First-principles data

formula, space group, case, theory, result
Mg2NiAg, Fm-3m, "Au substituting for Ag, on 1 of 8 sublattice sites", DFT-r2SCAN, lattice parameter a 6.327 angstrom; average bond length at the dopant site (8 nearest neighbors) 2.726 angstrom; ΔV/V (per-atom volumes) -0.230 %
In2Al5As4Sb3, Cm, -, DFT-r2SCAN, lattice parameter a 7.355 angstrom; b 4.247 angstrom; c 24.46 angstrom
Ti2InN MAX phase, -, "B substituting for N, on 1 of 8 sublattice sites", DFT-r2SCAN, lattice parameter a 3.104 angstrom; c 13.95 angstrom; average bond length at the dopant site (6 nearest neighbors) 2.149 angstrom; ΔV/V (per-atom volumes) 1.686 %
BiSb3Se6, Cm, -, r2SCAN+rVV10, lattice parameter a 7.034 angstrom; b 4.061 angstrom; c 19.54 angstrom